First-principles data

Task: estimate the DFT-PBEsol result for the neutral Co vacancy in NiCo2Si6 (P-3m1, No. 164) (cell size N_atoms = 36).
Answer: mean outward shift of the defect site's first shell of neighbours -0.057 Å and largest shift of a host atom 0.167 Å